{"formula": "fluorinated β-Ga2O3(010), with 11.6 F per nm²", "case": "ligand transfer F* + CCl4 → Cl* + CFCl3, which hands Cl to a top Ga atom (originally bonded to 3 F and 2 O), 1.37 nm² cell", "xc": "r²SCAN+rVV10", "remark": "the ligand ends on another atom; the surface is metastable, as it has a lower form", "zero-point correction to the reaction energy (from the separated reactants to the separated products) [eV]": 0.02}
{"formula": "α-cristobalite SiO2(101) with 4.9 single silanols per nm²", "case": "reaction O-Hf(NEtMe)3* → O-Hf(NEtMe)(NMeCHMe)* + HNEtMe (hydrogen transfer between ligands; following O-H* + Hf(NEtMe)4 → O-Hf(NEtMe)3* + HNEtMe; the grafted Hf is bonded to one O and one OH of the surface), 1.63 nm² cell", "xc": "r²SCAN+rVV10", "remark": "other bonds change too", "zero-point correction to the reaction energy (to the separated products) [eV]": 0.03}
{"formula": "hydrogenated a-SiCN containing 39 atom % H (Si₃₆N₂₂C₂₈H₅₄ supercell)", "case": "reaction Si-H + H2 → Si-H + H2 of one molecule with one Si-H bond, for cleavage of one typical Si–H bond of length 1.5 Å, Si center bound to 1 H, 1 N and 2 C, departing H bound to 1 Si", "xc": "r²SCAN+rVV10", "remark": "the glass is a bond-switching model; an exchange, so it measures only a rearrangement of the glass", "zero-point correction to the reaction energy (from the free gas and the empty glass, with the by-product removed to the gas) [eV]": 0.00}
{"formula": "unpassivated Ir(111) surface", "case": "reaction W(CO)5* → W(CO)4* + CO* (further dissociation; following W(CO)6 → W(CO)5* + CO*; the grafted W is bonded to three Ir of the surface), A = 1.02 nm² per surface cell", "xc": "r²SCAN+rVV10", "zero-point correction to the reaction energy [eV]": 0.01}
{"formula": "otherwise Cl-saturated Ge(001)(2×1)", "case": "reaction GeH4(g) → GeH3* + H* (dissociative adsorption) at the two atoms of one dimer (bare Ge and bare Ge), A = 2.56 nm² per surface cell", "xc": "r²SCAN+rVV10", "remark": "other bonds change too; the product isn't quite the equation's", "zero-point correction to the reaction energy (from the separated reactants to the product) [eV]": -0.03}
{"formula": "(0001) surface of β-Si₃N₄ terminated by NH₂ (6.0 nm⁻²) and NH (6.0 nm⁻²)", "case": "etch step (*N)2(*NH)Hf(NH2) + HF(g) + H2O(g) → (*N)2(*NH)HfF + H2O(g) + NH3(g) (HF replacing NH2, with H2O as the proton's relay; Hf in place of the reacting Si atom; the site also has a dative bond to *NH), simulation cell of 1.50 nm²", "xc": "r²SCAN+rVV10", "zero-point correction to the reaction energy (from the separated reactants to the separated products) [eV]": 0.07}
{"formula": "Si(100)(2×1)-H, one H atop each dimer atom", "case": "etch step (*Si)2(*SiH)SiH + F2(g) → (*Si)(*SiH)SiHF + *SiF (F2 breaking the Si-Si back bond), surface area of 1.18 nm² per cell", "xc": "r²SCAN+rVV10", "zero-point correction to the reaction energy (from the separated reactants to the product) [eV]": 0.08}
{"formula": "non-crystalline HfAl₂O₅", "case": "reaction Hf-O + HF → Hf-F + H-O of one molecule with one Hf-O bond, single typical site: bond length 2.29 Å, Hf under attack with 7 O neighbors, departing O with 3 Hf neighbors and angles to the bond of 94° and 103°", "xc": "r²SCAN+rVV10", "remark": "a learned potential made the glass; other bonds change too; the molecule falls apart with no barrier", "zero-point correction to the reaction energy (from the free gas and the empty glass) [eV]": 0.13}